First-principles data

Formula & Symmetry & System & Method & Result & expt. \\
\hline
Ba2AuO3 & Cmcm & - & DFT-r2SCAN & calculated band-gap energy 2.48 eV & - \\
BaIn2Al2 & I4/mmm & - & DFT-r2SCAN & 3p orbital population per Al atom (occupied states) 2.4; occupied Al 3p band center relative to the Fermi level -2.82 eV & - \\
Y3RhAg2 & Cmmm & - & DFT-r2SCAN & mean atoms-in-molecules (AIM) basin volume for Y 16.2 Å^3; mean atoms-in-molecules (AIM) basin volume for Rh 29.2 Å^3; mean atoms-in-molecules (AIM) basin volume for Ag 28.5 Å^3 & - \\
C5H9N2O8Y & C2221 & - & r²SCAN+rVV10 & energy above the convex hull 124 meV/atom; crystal binding energy relative to isolated atoms 4.94 eV/atom; D_calc 2.04 g/cm^3 & - \\
LaNi4CuGa2 & R-3m & - & DFT-r2SCAN & Fermi-level density of states 0.45 per eV per atom & - \\
Rb3AsS3 & P213 & - & r²SCAN+rVV10 & energy above the convex hull 0.0 meV/atom; crystal binding energy relative to isolated atoms 3.23 eV/atom; D_calc 3.13 g/cm^3 & - \\
AgNbWO6 & P-31c & - & DFT-r2SCAN & 4d orbital population per Ag atom (occupied states) 9.8; VBM-referenced center of mass of the occupied Ag 4d partial DOS -1.37 eV; 4d orbital population per Nb atom (occupied states) 2.5; VBM-referenced center of mass of the occupied Nb 4d partial DOS -5.21 eV; 5d orbital population per W atom (occupied states) 3.0; VBM-referenced center of mass of the occupied W 5d partial DOS -5.75 eV & - \\
C14H16CuN6S2 & Cmc21 & - & r²SCAN+rVV10 & 1s orbital population per H atom (occupied states) 0.7; VBM-referenced center of mass of the occupied H 1s partial DOS -6.19 eV; 3p orbital population per S atom (occupied states) 4.3; VBM-referenced center of mass of the occupied S 3p partial DOS -2.13 eV & - \\
Ti6Ir5Pt & C2/m & - & DFT-r2SCAN & ΔH_f -0.94 eV/atom & - \\
SrMg3Ag & P21/m & - & DFT-r2SCAN & reflectance (λ = 450 nm) 72 %; reflectance (λ = 550 nm) 72 %; reflectance (λ = 633 nm) 74 %; reflectance (λ = 650 nm) 74 % & - \\
Sc6NiRu & I4/mmm & - & DFT-r2SCAN & Ru NQCC (absolute value) 24.4 MHz; frequency of the uppermost Ru NQR line 7.33 MHz & - \\
ZnGa5Al4 & C2/m & - & DFT-r2SCAN & ΔH_f 0.11 eV/atom & - \\
langasite-type La3Zn3Ge2SbO14 & - & 121Sb Mössbauer spectrum & DFT-r2SCAN & chemical isomer shift of antimony with respect to InSb 7.96 mm/s; eQV_zz(Sb) 0.67 mm/s; principal EFG component V_zz at the Sb site -1.53 ×10²¹ V/m²; η of the EFG at Sb 0.00 & - \\
PrPdSn & Pnma & - & DFT-r2SCAN & principal EFG component V_zz at the Pd site 4.20 ×10²¹ V/m²; η of the EFG at Pd 0.55; Pd NQCC (absolute value) 67.0 MHz; frequency of the uppermost Pd NQR line 19.1 MHz; principal EFG component V_zz at the Sn site 9.28 ×10²¹ V/m²; η of the EFG at Sn 0.09 & - \\
Ba2Pd5B4 & C2/m & - & DFT-r2SCAN & ΔH_f -0.44 eV/atom & - \\
RaZr2F10 & C2/c & - & DFT-r2SCAN & average QTAIM charge of Ra 1.83 e; average QTAIM charge of Zr 2.88 e; average QTAIM charge of F -0.76 e & - \\
LiNbO3-type ZnSnO3 & - & - & DFT-r2SCAN & CBM effective mass 0.23 m_0 & - \\
Cs2SnF4 & Cmcm & - & DFT-r2SCAN & hole effective mass along c 0.35 m_0 & - \\
Au4Sb2Te3 & C2/m & - & r²SCAN+rVV10 & ε″ (interband, 0.5 eV) 179; ε″ (interband, 0.75 eV) 113; ε″ (interband, 1 eV) 74; ε″ (interband, 1.25 eV) 53; ε″ (interband, 1.5 eV) 40; ε″ (interband, 2 eV) 21 & - \\
C4H4AgF4N2NbO & Cmce & - & r²SCAN+rVV10 & 2p orbital population per O atom (occupied states) 4.8; VBM-referenced center of mass of the occupied O 2p partial DOS -3.75 eV; 2p orbital population per N atom (occupied states) 3.2; VBM-referenced center of mass of the occupied N 2p partial DOS -5.39 eV; 1s orbital population per H atom (occupied states) 0.6; VBM-referenced center of mass of the occupied H 1s partial DOS -6.72 eV & - \\
Li2FeGeO4 & Pmn21 & - & r²SCAN+U & average QTAIM charge of Li 0.89 e; average QTAIM charge of Fe 1.41 e; average QTAIM charge of Ge 2.42 e; average QTAIM charge of O -1.40 e & - \\
Sc4Pd2Ag & R-3m & - & DFT-r2SCAN & principal EFG component V_zz at the Pd site 1.69 ×10²¹ V/m²; η of the EFG at Pd 0.00; Pd NQCC (absolute value) 26.9 MHz; frequency of the uppermost Pd NQR line 8.08 MHz; principal EFG component V_zz at the Ag site -0.34 ×10²¹ V/m²; η of the EFG at Ag 0.00 & - \\
K2Bi2US6 & C2/m & - & r²SCAN+rVV10 & nearest-neighbour U–S distance 2.70 Å; nearest-neighbour Bi–S distance 2.80 Å; nearest-neighbour K–S distance 3.19 Å & - \\
diamond cubic Si & Fd-3m & - & GW (G0W0@r²SCAN) & calculated band-gap energy 1.33 eV & band gap 1.12 eV (diamond structure) \\
Ta3Al2C & P4132 & - & DFT-r2SCAN & nearest-neighbour Ta–C distance 2.21 Å; first-neighbor distance r(Al–Al) 2.61 Å & - \\
W3MoS8 & P-6m2 & - & r²SCAN+rVV10 shifted to the HSE06 gap & n_⊥c (λ = 589 nm) 4.45; n_c(589 nm) 3.03 & - \\
TiRhBi & F-43m & - & DFT-r2SCAN & electron DOS effective mass 2.0 m_0; electron effective density of states (Nc) at room temperature 6.8e+19 per cm³; E_CB2 − E_CB1 0.02 eV; hole effective mass m_p* 0.90 m_0; hole DOS mass m_dh 2.6 m_0; effective density of states in the valence band at room temperature 1.1e+20 per cm³ & - \\
C6H18N4O4 & P21/c & - & r²SCAN+rVV10 & electron DOS effective mass 2.5 m_0; electron effective density of states (Nc) at room temperature 9.7e+19 per cm³; E_CB2 − E_CB1 0.00 eV; hole effective mass m_p* 13 m_0; hole DOS mass m_dh 11 m_0; effective density of states in the valence band at room temperature 9.2e+20 per cm³ & - \\
Ni2Mn3Cr(PO4)6 & P1 & - & r²SCAN+U & magnetisation μ_0M 0.028 T & - \\
Pt2CoAl & I4/mmm & - & DFT-r2SCAN & bulk elastic modulus 216 GPa & - \\
Sb4AsTe7 & P-3m1 & - & r²SCAN+rVV10 & 5s orbital population per Sb atom (occupied states) 1.9; occupied Sb 5s band center relative to the Fermi level -9.56 eV; 5p orbital population per Sb atom (occupied states) 2.8; occupied Sb 5p band center relative to the Fermi level -4.40 eV; 4s orbital population per As atom (occupied states) 1.9; occupied As 4s band center relative to the Fermi level -11.17 eV & - \\
MnFeSiO4 & Pnma & - & DFT-HSE06 & maximum absolute local magnetic moment on Mn (atomic-sphere integration) 4.23 Bohr magnetons; maximum absolute local magnetic moment on Fe (atomic-sphere integration) 3.50 Bohr magnetons & - \\